First-principles data

Cu2O(SeO3) (space group C2/m) by r2SCAN+rVV10 -> enthalpy of formation -0.7 eV atom⁻¹
Mg2TeI2 (space group Ibam) by r2SCAN meta-GGA -> enthalpy of formation -1.1 eV atom⁻¹
tetragonal Cs₂PdSe₄ (space group I4̄2d, tetragonal) by r2SCAN+rVV10 -> enthalpy of formation -0.7 eV atom⁻¹
Y3Fe2O3(BO3)3 (space group R3) by r2SCAN+U -> enthalpy of formation -2.9 eV atom⁻¹
cubic ScMnFeGe (space group F4̄3m, cubic) by r2SCAN meta-GGA -> enthalpy of formation -0.1 eV atom⁻¹
tetragonal CsLi₂BP₂ (space group I4/mmm, tetragonal) by r2SCAN+rVV10 -> enthalpy of formation -0.6 eV atom⁻¹
K2Ag4Cr3O12 (space group P1) by r2SCAN meta-GGA -> enthalpy of formation -1.5 eV atom⁻¹
RbSnTaO5 (space group P21/m) by r2SCAN meta-GGA -> enthalpy of formation -2.4 eV atom⁻¹
hexagonal Th₃IrPt₂Al₃ (space group P6̄2m, hexagonal) by r2SCAN meta-GGA -> enthalpy of formation -1.1 eV atom⁻¹
tetragonal Mn₂Fe₂RhZn (space group P4/nmm, tetragonal) by r2SCAN meta-GGA -> enthalpy of formation -0.2 eV atom⁻¹
trigonal BiMnTaO₆ (space group P3̄1c, trigonal) by r2SCAN+U -> enthalpy of formation -2.3 eV atom⁻¹
tetragonal IrPtAl₂ (space group P4/mmm, tetragonal) by r2SCAN meta-GGA -> enthalpy of formation -1.0 eV atom⁻¹
Ba3CuPdO5 (space group Cmmm) by r2SCAN meta-GGA -> enthalpy of formation -2.0 eV atom⁻¹
orthorhombic NdZn₂ (space group Imma, orthorhombic) by r2SCAN meta-GGA -> enthalpy of formation -0.4 eV atom⁻¹
tetragonal YPaO₄ (space group I4₁/amd, tetragonal) by r2SCAN meta-GGA -> enthalpy of formation -4.0 eV atom⁻¹
monoclinic NaAgF₃ (space group C2/c, monoclinic) by r2SCAN meta-GGA -> enthalpy of formation -2.0 eV atom⁻¹